DFT results

* NaAgF2 (P4/mmm): DFT (r2SCAN) (remark: doubtful) hole conductivity effective mass (directional harmonic mean) 1.323 mₑ
* ScInN2 (R-3m, no. 166): DFT-PBEsol hole conductivity effective mass (directional harmonic mean) 0.403 mₑ, Voigt–Reuss–Hill shear modulus 110.2 GPa, E_Hill 278.5 GPa, C11 384.6 GPa, C12 114.1 GPa
* KMgLuN2 (P-4m2, no. 115), P = 3 GPa: mBJ hole conductivity effective mass (directional harmonic mean) 3.284 mₑ
* Mg2H2GeO5 (Imm2): DFT-PBEsol (remark: doubtful) hole conductivity effective mass (directional harmonic mean) 5.927 mₑ
* LiCuS (P63/mmc, no. 194): DFT (r2SCAN) hole conductivity effective mass (directional harmonic mean) 0.357 mₑ
* ScAlN2 (C2/m, no. 12), (010) plane strained biaxially by +1.6%: DFT-PBE hole conductivity effective mass (directional harmonic mean) 0.427 mₑ, strain energy E_s 7.272 meV atom⁻¹, average in-plane stress (tensile positive) 7.287 GPa
* GaAlN2 (P3m1), +3% biaxial strain in the (0001) plane, other dimensions held: revPBE+D3(BJ) hole conductivity effective mass (directional harmonic mean) 0.597 mₑ
* In3Al2GaO6, sheet: DFT-PBEsol (remark: doubtful) hole conductivity effective mass (directional harmonic mean) 0.994 mₑ
* Cs2Pb2Cl5Br (Cmmm, no. 65): PW91 hole conductivity effective mass (directional harmonic mean) 0.205 mₑ
* BaCaTi2O6 (P4/mmm, no. 123), (110) plane strained biaxially by +4.5%: DFT (r2SCAN) (remark: doubtful) hole conductivity effective mass (directional harmonic mean) 1.248 mₑ
* Mg2HgS2Se (P3m1, no. 156): DFT (LDA) hole conductivity effective mass (directional harmonic mean) 0.248 mₑ
* CdZnSSe (P3m1, no. 156): DFT-PBE hole conductivity effective mass (directional harmonic mean) 0.305 mₑ